ZrNi6Si4 (space group P-6m2)
functional: AM05
remark: doubtful: the average over energy may be far from the value at the Fermi level itself, and can even change the other way
density of electronic states g(E) within roughly 0.4 eV on either side of the Fermi level: 0.505 states/eV per atom

monoclinic PdSnSe3 (space group C2/m), Ga-on-Pd substitution, 1 in 6
functional: DFT-r2SCAN
remark: doubtful: it includes the strain energy of another functional's geometry
substitution energy: 0.36 eV